Computed values

At the r²SCAN level, LiF [P-6m2] shows a D$_{calc}$ of 2.71 g/cm^3, an energy relative to the most stable decomposition products of 19 meV atom⁻¹ and a cohesive energy of 4.38 eV per atom. Experiment gives LiF (Fm-3m) a cohesive energy of 852 kJ/mol (atomization energy of the solid, per formula unit). Experiment gives LiF (NaCl type, Fm-3m) a density of 2.64 g/cm³.